Simulation summary

compound, symmetry, case, theory, remark, migration barrier (in all three dimensions) [eV], top of the highest hop in which the guest moves (above the lowest guest-vacancy pair) [eV], solute-vacancy binding energy (positive if they attract) [eV]
W, Im-3m, "Mo migration by the vacancy mechanism, on W's site, paired with a vacancy of W", optB86b-vdW on r2SCAN geometries, not checked against measurements, 1.71, 1.53, 0.02